palladium(IV) oxide (Pnnm), temperature: 600, doping: 21 / DFT (r2SCAN) / conductivity effective mass m*_c at 600 K for an electron concentration of 10²¹ cm⁻³: 1.88 m_0 / electron complexity factor at 600 K and n = 10²¹ cm⁻³: 4.6 / n-type power factor anisotropy at 600 K (best-axis peak over worst-axis value at the same doping): 1.3 / N_v*K* at 600 K for a hole density of 10²¹ cm⁻³: 5.3 / p-type PF_best/PF_worst at 600 K and the optimal doping for the best axis: 2.1
Li2 P2 Th1 (P-3m1), temperature: 600, doping: 21 / DFT (r2SCAN) / conductivity effective mass m*_c at 600 K for an electron concentration of 10²¹ cm⁻³: 0.93 m_0 / electron complexity factor at 600 K and n = 10²¹ cm⁻³: 4.2 / doping-optimised n-type power factor along the most favourable axis at 600 K for a 10 fs scattering time: 63.6 μW/(cm K²) / m*_cond (p = 10²¹ cm⁻³, T = 600 K): 1.40 m_0 / N_v*K* at 600 K for a hole density of 10²¹ cm⁻³: 6.3 / (S²σ)_max for hole doping along the highest-PF axis (CRTA, τ = 10 fs, T = 600 K): 88.2 μW/(cm K²)
titanium triselenide (Pmmn), temperature: 600, doping: 21 / DFT (r2SCAN) / conductivity effective mass m*_c at 600 K for an electron concentration of 10²¹ cm⁻³: 0.54 m_0 / electron complexity factor at 600 K and n = 10²¹ cm⁻³: 11.7 / doping-optimised n-type power factor along the most favourable axis at 600 K for a 10 fs scattering time: 276.1 μW/(cm K²) / m*_cond (p = 10²¹ cm⁻³, T = 600 K): 0.96 m_0 / N_v*K* at 600 K for a hole density of 10²¹ cm⁻³: 1.7 / (S²σ)_max for hole doping along the highest-PF axis (CRTA, τ = 10 fs, T = 600 K): 49.9 μW/(cm K²)
CsK2Sb (Fm-3m), temperature: 600, doping: 21 / DFT (r2SCAN) / conductivity effective mass m*_c at 600 K for an electron concentration of 10²¹ cm⁻³: 0.45 m_0 / electron complexity factor at 600 K and n = 10²¹ cm⁻³: 3.3 / doping-optimised n-type power factor along the most favourable axis at 600 K for a 10 fs scattering time: 27.5 μW/(cm K²) / m*_cond (p = 10²¹ cm⁻³, T = 600 K): 1.51 m_0 / N_v*K* at 600 K for a hole density of 10²¹ cm⁻³: 2.6 / (S²σ)_max for hole doping along the highest-PF axis (CRTA, τ = 10 fs, T = 600 K): 40.9 μW/(cm K²)
caesium hexabromoniobate(V) (F-43m), temperature: 600, doping: 21 / DFT (r2SCAN) / conductivity effective mass m*_c at 600 K for an electron concentration of 10²¹ cm⁻³: 3.14 m_0 / electron complexity factor at 600 K and n = 10²¹ cm⁻³: 1.2 / doping-optimised n-type power factor along the most favourable axis at 600 K for a 10 fs scattering time: 25.9 μW/(cm K²) / m*_cond (p = 10²¹ cm⁻³, T = 600 K): 2.28 m_0 / N_v*K* at 600 K for a hole density of 10²¹ cm⁻³: 1.9 / (S²σ)_max for hole doping along the highest-PF axis (CRTA, τ = 10 fs, T = 600 K): 33.3 μW/(cm K²)
marcasite-type FeP2 (Pnnm), temperature: 600, doping: 21 / DFT (r2SCAN) / conductivity effective mass m*_c at 600 K for an electron concentration of 10²¹ cm⁻³: 1.42 m_0 / electron complexity factor at 600 K and n = 10²¹ cm⁻³: 2.2 / n-type power factor anisotropy at 600 K (best-axis peak over worst-axis value at the same doping): 2.9 / N_v*K* at 600 K for a hole density of 10²¹ cm⁻³: 3.7 / p-type PF_best/PF_worst at 600 K and the optimal doping for the best axis: 2.2